First-principles data

* amorphous-phase InGaZnO4, O atom (bonded to 3 In; 3.29 Å from the defect) at an O vacancy (charge 0; the missing O was bonded to 1 In and 3 Ga; nearest metals Ga at 1.8 Å, Ga at 2.3 Å, Ga at 2.3 Å, In at 2.4 Å and Ga at 3.6 Å): r²SCAN (remark: not checked against measurements; a learned potential made the glass; it may ionize in a larger cell; with the core hole its sign may differ) ΔE_B(O 1s, initial state) with respect to the pristine-film O average -0.56 eV, defect-induced initial-state shift in the O 1s binding energy of the same atom 0.00 eV